Simulation summary

* H interstitial near the SiO2/Si(001) interface (model 2), 1.2 Å into the Si from interface 1, bonded to 2 Si at charge +1, bonded to 1 O at charge -1: r²SCAN (remark: one site in one model; the H stays a proton, with its electrons on the stack's own atoms; the same calculation in HSE06 missed its lab check) U_eff (q = 0) 0.34 eV
* Ru(0001) with no preadsorbed species, band of the symmetric Ru-N stretch of N bonded to two C and two Ru (mixed with the motion of the slab's own bonds; one mode per cell) at the reacting site after the step SiMe3* → SiMe2* + Me* (earlier: SiMe3(NMe2) dissociates at its bond to NMe2), 1.0 nm² cell: r2SCAN+rVV10 (remark: such values missed their lab check in r2SCAN+rVV10; the product may have lower forms) ω_harm 310 cm-1, harmonic wavenumber after deuteration (H → D) 287 cm-1
* indium on the arsenic site near the HfO2/indium-terminated InAs(001) interface, 8.2 Å into the InAs from interface 1, the upper cation-terminated (001) face of InAs against HfO2, at a site bonded to 4 In: HSE (remark: one site in one model; one charge is only metastable; includes a wider rearrangement of the stack; not converged with the cell's size; this method missed its lab check; includes rebonding) trap energy ET − Ev in InAs band-edge reference, vertical transition +3 → +2 0.25 eV, reorganisation energy released in charge state +2 after vertical charge transition from +3 0.52 eV, trap energy ET − Ev in InAs band-edge reference, vertical transition +2 → +3 -0.57 eV, reorganisation energy released in charge state +3 after vertical charge transition from +2 0.31 eV, ΔQ between the relaxed geometries of charge states +3 and +2 13.4 amu^½ Å
* fluorinated monoclinic HfO2(-111), with 18.3 F per nm², C atom (bonded to N and 2 C; one of 2 alike) of intact adsorbed benzotriazole, coverage 0.76 per nm²: r2SCAN ΔSCF on r2SCAN+rVV10 geometries (remark: its lab check passed, but had no case like this; the surface is metastable, as it has a lower form; a bond of the surface opens) EB(C 1s) (adsorbate-free surface E_vac = 0, calibrated to one experimental line) 292.74 eV
* clean MgO(100), ordered monolayer of the phosphonic acid C6H7O3P (R-PO(OH)2 → RPO3H* + H*, R = phenyl, H* on a surface anion): BEEF-vdW on rev-vdW-DF2 geometries (remark: not checked against measurements; a small difference, which magnifies errors; at one density or more, protons moved, so the layer isn't quite the equation's product; at one density or more, the molecules pull a cation off the surface, and may etch it) grafting energy per additional molecule between grafting densities of 3.25 and 3.79 nm⁻² (negative = favourable) -4.2 eV, grafting energy per additional molecule between grafting densities of 3.79 and 4.55 nm⁻² (negative = favourable) -1.7 eV
* Si vacancy with added H near the interface of SiO2 on Si0.75Ge0.25(001) strained to Si, 0.9 Å into the Si0.75Ge0.25 from interface 1: HISS (remark: one site in one model; the defect moves or rebonds away from this site; includes a wider rearrangement of the stack; the passivant doesn't stay bonded at the defect; not checked against measurements) energy released on binding a free H atom, with the defect in charge state 0 both before and after 3.27 eV, energy released on binding a free H atom, with the defect in charge state -1 both before and after 3.12 eV, binding energy with respect to free atomic hydrogen (positive if favorable) for a Fermi level at the Si0.75Ge0.25 valence band edge 3.31 eV, H binding energy relative to the gas-phase atom (positive when bound, EF midway between the VBM and CBM of Si0.75Ge0.25) 3.27 eV, BE w.r.t. free H atom (positive = bound, EF at Si0.75Ge0.25 CB edge) 3.12 eV
* initially bare TiN(111), ending in Ti, then modified (N replaced by 3 Cl: 3.2 per nm²), recoil ejection of Cl from the surface, kick along the outward normal to the Cl atom, which has 3 Cl-Ti bonds to the surface and is outermost, 0.93 nm² cell at 0 K, one trajectory after a recoil of 5.047 eV: r2SCAN molecular dynamics height gained by the chlorine atom after 10.07 fs 0.51 Å, height gained by the chlorine atom after 21.82 fs 1.05 Å, height gained by the chlorine atom after 35.43 fs 1.58 Å, height gained by the chlorine atom after 48.54 fs 2.02 Å, height gained by the chlorine atom after 65.38 fs 2.52 Å, height gained by the chlorine atom after 85.03 fs 3.02 Å
* polar orthorhombic (Pca21) HfO2 with Er on 6.25% of the cation sites and compensating vacancies on 1.56% of the O sites, (111) film at 0% biaxial strain, one quasi-random Hf30Er2O63 cell, uniform polarization reversal through the tetragonal structure: r²SCAN (remark: not checked against measurements) polarization switching barrier 69.0 meV per formula unit, relative energy of the reversed state (initial state = 0, dopants not redistributed) 15.5 meV per formula unit, spontaneous polarization Ps (half the switched charge along c) 47.7 μC cm⁻²